Computed values

Within DFT (r2SCAN), the (10-2) surface of Co2Al9 [P21/c] (no spin) is found to have a γ_surf of 1.52 J/m^2. CuGeAsTe [Pmn2₁] was studied in r2SCAN+rVV10, where its calculated band gap equals 0.00 eV. Ni₅O₄(AsO₄)₂ [P-1] was studied in DFT (r2SCAN), where its E_f equals -1.16 eV/atom. CaSnSe2 [P4/mmm] was studied in r2SCAN+rVV10, where its mean atomic volume equals 26.4 Å3/atom.